Computed values

Task: estimate the PBE result for Pb4Zr2HfTiO12 in Amm2 (remark: doubtful: it includes the strain energy of another functional's geometry).
Answer: ΔE_mix vs. Pmm2 Pb2ZrTiO6 and Pmm2 Pb2ZrHfO6 5.538 meV atom⁻¹